Computed values

DFT-r2SCAN predicts that Ge_3≡Ge• + OH near the HfO₂/Ge(001) interface (0.6 Å from the bottom HfO₂/Ge(001) interface (interface 2), on the Ge side) (remark: one site in one model; one charge is only metastable; a lower structure may be missing; the passivant also bonds to other atoms; the passivant doesn't stay bonded at the defect; the defect moves or rebonds away from this site; a nearby site is lower; a lower state of another sort isn't counted; its depth differs with its charge; the same calculation in HSE06 missed its lab check) has a 0/-2 trap level above the germanium valence band edge of 0.92 eV.
PBEsol ΔSCF on r²SCAN+rVV10 geometries gives a Cl atom (bonded to Si of the surface) of reacted SiCl4 (split into Cl3Si (on Ge) and Cl (on Si)) on bare Si0.5Ge0.5(100), with buckled dimers (p(2×2)) (coverage 0.82 per nm²) (remark: its lab check passed, but had no case like this; one random arrangement of the alloy; other products may be lower) a BE(Cl 2p3/2) relative to E_vac of the surface prior to adsorption (single-line experimental calibration) of 203.81 eV.
TASK on r²SCAN geometries gives Si-substituted InAlP₂ (P-4m2, 6.25% of Al atoms replaced, dopant density 6.8×10²⁰ cm⁻³) (long-range-ordered alloy, regularly spaced neutral dopants, constrained to the pristine r2SCAN cell, no SO coupling) (remark: not checked against measurements) a number of conduction-band electrons per donor of 1.
HISS gives a V_N–H pair near the Al₂SiO₅/GaN(0001) heterointerface (in the GaN, 1.5 Å away from interface 1 with Al₂SiO₅, gallium face (0001)) (remark: one site in one model; the passivant doesn't stay bonded at the defect; not checked against measurements) an energy required to remove the H atom to a free neutral atom at fixed defect charge 0 of 2.92 eV and a hydrogen binding energy referenced to the isolated atom in the n-type limit (Fermi energy at the CBM of GaN, positive if favorable) of 2.12 eV.
DFT-HSE06 predicts that Al on Ge's site next to Al on Ge's site in diamond-cubic Ge (Fd-3m) (net spin 0 μB at charge 0 and 1 μB at charge -1) (remark: the pair isn't bound at some charges; one charge would lose its carrier to a band; such values missed their lab check) has a full width at half maximum of the emission band at 0 K for electron capture at charge 0 of 0.13 eV.
HSE06 on r²SCAN geometries gives an In atom (bonded to 6 O; 3.46 Å from the defect) at interstitial H (charge -1; as H on metal; nearest metals Zn at 1.6 Å, Zn at 1.7 Å, Zn at 2.0 Å, Zn at 2.6 Å and Zn at 3.4 Å) in non-crystalline In-Zn oxide of metal composition In:Zn = 1:3 (remark: such values missed their lab check, which had only other elements; a learned potential made the glass; usually not the lowest form at this charge; the sign means little, as η is near 1) a ¹¹⁵In C_Q of 244 MHz.
PBEsol + harmonic transition-state theory on rescaled r²SCAN geometries and vibrations gives migration of the C interstitial in tetragonal Ta₄N₅ (tantalum nitride) (I4/m, #87) (via kick-out of N by C, along the fastest diffusion direction, [001]) (remark: not checked against measurements; most of the impurity would be trapped at vacancies, so a measured diffusivity would be lower) a base-10 logarithm of the diffusivity D (m²/s) at 100 °C of -44.6, a base-10 logarithm of the diffusivity D (m²/s) at 400 °C of -27.1, a base-10 logarithm of the diffusivity D (m²/s) at 800 °C of -19.1, an apparent activation energy of the diffusion coefficient at 400 °C of 2.89 eV and a log10 D0 (D0 in m²/s, T = 400 °C) of -5.5.
DFT-HSE06 gives Ti on Si's site near the interface of pseudomorphic Si0.75Ge0.25 on Si(001) (2.0 Å into the Si from interface 1, at a site bonded to 4 Si) (remark: one site in one model) an ET,vert(-1→0) − EV(Si₀.₇₅Ge₀.₂₅) of 0.62 eV, an E_rel (q: -1 → 0, after the vertical transition) of 0.03 eV and a mass-weighted structural difference between the equilibrium geometries in charge states 0 and -1 of 0.6 amu^½ Å.
DFT-PBEsol predicts that diffusion of the interstitial F along the coincidence interface of Al3Sc(111) with Ti-terminated TiN(111) (commensurate 1:4 interface supercell, rotated 0°, TiN strained -3.4%/-3.4%) (remark: the same calculation in r2SCAN missed its lab check; an idealized interface) has a defect segregation energy, E_seg, from the Al₃Sc bulk to the boundary (negative for attraction) of -0.54 eV.
DFT-r2SCAN gives an O atom (of a hydroxyl; neighbours Ga at 1.89 Å (which has 4 O), Zn at 2.10 Å (5 O), Zn at 2.21 Å (4 O); H at 0.977 Å; 0.98 Å from the defect) at interstitial H (charge +1; as a hydroxyl; nearest metals Zn at 2.3 Å, Ga at 2.5 Å, Ga at 2.6 Å, Zn at 2.7 Å and Ga at 3.1 Å) in amorphous In-Ga-Zn oxide (In:Ga:Zn = 1:3:6) (remark: such values missed their lab check; a learned potential made the glass) a ¹⁷O quadrupole coupling constant (C_Q) of -5.78 MHz and a η (EFG) of 0.35.
r²SCAN+rVV10 gives a single Au adatom on Rh(111) under 3% of biaxial tension (remark: not checked against measurements; the slab's magnetism may be an artefact) an adatom migration barrier for hopping in the most favourable direction of 0.139 eV.
r²SCAN+rVV10 predicts that the reaction Si-H + NH3 → Si-NH2 + H2 of one molecule with one Si-H bond in Si-rich a-SiN:H with 13 at.% H (Si₅₂N₅₆H₁₆ model) (r(Si–H) = 1.49 Å, one bond selected for low ETS, attacked Si CN = 2 (H) + 2 (N), leaving H CN = 1 (Si)) (remark: this method missed its lab check on reaction energies; the glass is a bond-switching model) has a ΔG of reaction with the byproduct outgassed at 25 °C, 1 bar per gas of -0.74 eV, a ΔG of reaction with the byproduct outgassed at 400 °C, 1 bar per gas of -0.61 eV and a ΔG of reaction with the byproduct outgassed at 900 °C, 1 bar per gas of -0.50 eV.
DD-PBE0 predicts that interstitial H in amorphous In-Al-Zn oxide (In:Al:Zn = 3:1:2) (remark: a learned potential made the glass; not checked against measurements; some of its traps are shallow in r2SCAN, and may ionise in a larger cell) has a site-to-site spread (1σ) in the energy of an OH group next to two trapped electrons, referenced to the hydride, for charge state -1 of 0.34 eV.
DD-PBE0 on r²SCAN geometries predicts that an Mg atom dissolved interstitially in amorphous La₂O₃ (charge +2, Fermi level at the gap centre, ⟨lowest-energy site⟩ averaged over the simulation cells) (remark: not checked against measurements; a learned potential made the glass; the glass settled further in some cells) has a dissolution energy with respect to a free Mg atom of -5.36 eV.
ωB97M-V/SMD//B3LYP-D4 gives aqueous Si-O scission with the H₃PO₄/H₃O⁺ pair as the etchant (Si(OSiH₃)₂(OH)-OH cluster for SiO₂) (associative mechanism, 3 additional explicit waters, preformed etchant complex at 1 mol/L) (remark: this method missed its lab check) a gas-phase ΔEel part of the activation Gibbs energy at 25 °C of -54.9 kJ mol⁻¹, a contribution of implicit solvation to the free energy of activation at 25 °C of 44.8 kJ mol⁻¹, a ZPE contribution to ΔG‡ at 25 °C of 16.4 kJ mol⁻¹, a thermal enthalpy term in the activation free energy at 25 °C of -1.9 kJ mol⁻¹ and an activation entropy term −TΔS‡ at 25 °C of 64.4 kJ mol⁻¹.
HSE06-D3(BJ) on r²SCAN+rVV10 geometries predicts that a single H atom on a freestanding 1H-WS₂ monolayer with one S vacancy in the top surface (remark: r2SCAN+rVV10 missed the one such barrier measured; partly strain, at r2SCAN+rVV10's lattice constant) has a saddle-point energy for passage through the sheet, relative to the pristine-sheet adatom of 0.22 eV.
r²SCAN with a full core hole gives a hydroxyl's O at interstitial H (charge +1) in amorphous 3:2:1 indium-gallium-zinc oxide (remark: such values missed their lab check; a learned potential made the glass; some sites include a lasting rearrangement of the glass) a shift in the O K-edge absorption threshold from that of the same atom with no defect, average of the 8 sites with bonds to 2 indium and 1 gallium atoms of 2.05 eV, a shift in the O K-edge absorption threshold from that of the same atom with no defect, average of the 4 sites with bonds to 2 indium and 1 zinc atoms of 1.73 eV, a shift in the O K-edge absorption threshold from that of the same atom with no defect, average of the 5 sites with bonds to 1 indium and 1 gallium atoms of 1.79 eV, a defect-induced shift of the O K-edge XANES centroid for the same atom (mean of 32 sites) of 0.93 eV, a lowest value over 32 sites of the oxygen K-edge X-ray absorption centroid shift, referenced to the same atom without the defect of 0.46 eV and a ΔE_centroid (O K-edge XAS, same atom with defect minus without, max over 32 sites) of 1.55 eV.
DFT-r2SCAN predicts that one impact of a neutral 75 eV Ar atom on bare Si(100), with buckled dimers (p(2×2)) (incident along the normal, on a line that passes 1.79 Å from Si at the top and 0.84 Å from Si 1.4 Å below the top, slab at 0 K) (remark: not checked against measurements; the slab is thin for this impact; not converged with the k-mesh; one trajectory, not a mean) has a net impact-induced energy change after slab relaxation, counting departed species at rest and taking the unimpacted slab plus free projectile as zero of 12.78 eV.
PBE0-D3(BJ)/SMD//B3LYP-D4 gives the aqueous cleavage of the Si-N bond of SiF3-NHBH2 (a cluster model of SiBN) by water (3 further explicit waters, in pure water, an alternative to the lowest path found, associative path) (remark: this method missed its lab check; rough, as a constrained structure stands in for a saddle; a structure keeps a stray imaginary mode; ωB97M-V's Si-N barriers are far below those from measured etch rates) a ΔG‡(25 °C, largest rise from reactants or any earlier minimum) of 47.6 kJ mol⁻¹.
HSE06 (partly with r²SCAN force constants) + T-matrix and Boltzmann transport gives P incorporated on the O sublattice (P_O) in corundum-type Ga₂O₃ (q = +5, P relaxed into a vacancy–P_i-like complex, phonon–electron scattering omitted, n_def = 1 × 10^20 cm^-3, directional avg.) (remark: the same calculation in r2SCAN missed its lab check on dopants that give free carriers) a lattice thermal conductivity at room temperature with defect scattering from the mass difference only of 14.7 W/m-K.
rev-vdW-DF2 predicts that solid Fe(C5H7O3)3 (C5H7O3 has SMILES COC(=O)C=C(C)[O-]) (hypothetical molecular crystal built by substitution into the Al analogue's structure, P-1, 2 f.u. per primitive cell) (remark: this method missed its lab check on differences between like compounds) has a zero-point contribution to ΔH_sub of -4.9 kJ mol⁻¹.
DFT-PBEsol predicts that a 6-atom rhenium nucleus on the clean TaC(100) surface (lowest-energy isomer identified, without surface reaction) (remark: the same calculation in r2SCAN+rVV10 missed its lab check) has a binding energy per atom relative to isolated adatoms (positive = bound) of 2.09 eV, a detachment energy of one atom to an isolated adatom of 2.27 eV, an E_f/atom, referenced to the bulk metal of 1.63 eV, an E_bind per atom, free-atom reference (positive = stable) of 7.15 eV, a reaction energy for dissociation into adsorbed fragments of 4 and 2 atoms of 2.24 eV and a reaction energy for dissociation into adsorbed fragments of 3 and 3 atoms of 3.75 eV.
ωB97M-V/C-PCM//B3LYP-D4 gives the H₃PO₄-facilitated splitting of the Si–N linkage of Si(NH₂)F₂-N(SiH₃)₂ (a molecular model of silicon nitride) by water in aqueous media (3 additional explicit water molecules, 1 M etchant, associative mechanism) (remark: this method missed its lab check) a relative Gibbs energy of TS1 (Si-O formation, 25 °C, separated reactants taken as zero) of 36.5 kJ mol⁻¹.
DFT-HSE06 predicts that a vacancy–Si defect pair (v_Y–Si_Y) in C-type Y₂O₃ (charge -1, spin 1/2, on the Y site with 6 O at a mean 2.28 Å and the Y site with 6 O at a mean 2.28 Å, about C1 symmetry, nucleus: Y with 6 O at 2.24 to 2.35 Å, 5.32 Å from the atom with the most spin) (remark: this charge is never the stable one) has a Voronoi spin population of the atom of 0.001 electrons and a l = 1 component of the spin population in the atom's PAW sphere of 0.001 electrons.
r²SCAN-D4//ωB97X-D3(BJ) gives gaseous NbI5 (name: niobium pentaiodide) (remark: not checked against measurements; this method's vertical and adiabatic electronic energies are in an impossible order, so at least one is poor; probably a little low, as the bonds to iodine come out too short) a negative-ion vertical detachment energy of 3.16 eV.
DFT-r2SCAN gives the V_W–O complex in cubic WN (tungsten nitride) (Pm-3m, #221) (O with 3 W in its coordination shell, host N pushed out of the lattice sites) a ħω_min of the three O normal modes (frozen host) of 44 meV, a second-lowest of the three local vibrational mode energies of O (host atoms fixed) of 64 meV and a ħω_max of the three O modes (fixed host) of 68 meV.
LAK ΔSCF on r²SCAN geometries gives a hydroxyl's O at interstitial H (charge -1; with two electrons trapped on metals) in amorphous 1:4:1 indium-gallium-zinc oxide (remark: a learned potential made the glass; without the cell's charged background, about 0.2 eV higher per unit of positive charge; some sites may ionize in a larger cell; some sites aren't minima in HSE06; most sites include a lasting rearrangement of the glass; most sites are probably less stable than at charge +1) an O 1s core-level shift (CLS) averaged over 34 sites and referenced to the mean O binding energy in the defect-free film of 1.09 eV, an O 1s core-level shift (CLS) from the mean O 1s BE of the defect-free film, minimum across 34 sites of -0.23 eV, a highest of 34 site-resolved oxygen 1s binding-energy shifts, with the oxygen mean in the defect-free film taken as zero of 1.95 eV, a mean O 1s core-level binding-energy shift over the 7 sites bonded to 2 Ga (relative to the O mean in the defect-free film) of 1.34 eV, an O 1s XPS binding energy shift from the oxygen average of the defect-free film, mean of the 7 sites coordinated to 1 In and 1 Ga of 1.00 eV and an O 1s XPS binding energy shift from the oxygen average of the defect-free film, mean of the 4 sites coordinated to 1 In and 2 Ga of 1.24 eV.
HSE06 on r²SCAN geometries gives a Ga atom (bonded to 4 O; 3.64 Å from the defect) at an O vacancy holding one H (charge +1; as H on metal; the missing O was bonded to 2 In and 1 Ga; nearest metals Ga at 1.7 Å, In at 2.2 Å, In at 2.3 Å, In at 3.6 Å and In at 3.7 Å) in non-crystalline In-Ga oxide of metal composition In:Ga = 1:1 (remark: such values missed their lab check; a learned potential made the glass; the sign means little, as η is near 1) a C_Q (e²qQ/h) of ⁷¹Ga of -20.0 MHz.
rev-vdW-DF2 on r²SCAN+rVV10 geometries gives the reaction Zn-O + NH3 → Zn-NH2 + H-O of one molecule with one Zn-O bond in amorphous ZnSnO3 (at one 1.91 Å bond picked as typical, with the attacked Zn bonded to 4 O, and the leaving O to 2 Zn and 1 Sn at angles of 103° and 117° to the bond) (remark: barely checked against measurements; a learned potential made the glass; other bonds change too; probably about 0.2 eV too low, to judge by coupled cluster on molecules; the search is unsure in glasses with a metal; next to no barrier is left with zero-point energy) an activation energy relative to the molecule's lowest-energy state next to the bond of 0.10 eV.
DFT-HSE06 predicts that Al on Si's site next to Ti on Si's site in β-Si3N4 (P63/m) (charge 0, spin 1/2, about C1 symmetry, nucleus: Al with 4 N at 1.81 to 1.90 Å, part of the defect, 1.9 Å from the atom with the most spin) has a ²⁷Al quadrupolar coupling constant of 7.79 MHz, a quadrupole asymmetry parameter of 0.54, a Voronoi spin population of the atom of -0.002 electrons, a s-projected spin magnetization within the atom's PAW sphere of -0.002 electrons, a l = 1 component of the spin population in the atom's PAW sphere of -0.004 electrons and an atomic d spin population ρd (PAW sphere) of 0.002 electrons.
DFT-r2SCAN predicts that Sb on In's site in zinc-blende InP (F-43m) (net spin 0 μB at charge +2 and 1 μB at charge +1) (remark: such values missed their lab check) has a ΔE_rel at q = +2, initial geometry q = +1 of 0.25 eV, a Huang–Rhys factor for lattice relaxation after the charge-state change +1 → +2, evaluated in charge state +2 of 9.9, an effective phonon energy at charge +2, +2/+1 configuration coordinate of 24 meV, a ΔE_rel at q = +1, initial geometry q = +2 of 0.25 eV, a Huang–Rhys factor for lattice relaxation after the charge-state change +2 → +1, evaluated in charge state +1 of 10 and an effective phonon energy at charge +1, +2/+1 configuration coordinate of 23 meV.
r²SCAN+rVV10 predicts that α-PbO2-type TiO2 with 1 La for Ti and 1 Sb for Ti in 16 formula units (lowest arrangement found, stress-free) (remark: this method missed its lab check; the rutile cell is partly reconstructed; the rutile cell can't hold a distortion that may lower it; the α-PbO2-type cell is partly reconstructed; these methods wrongly put other TiO2 phases below rutile; the α-PbO2-type cell's phonons weren't tested) has an energy relative to rutile of -62.3 meV per formula unit.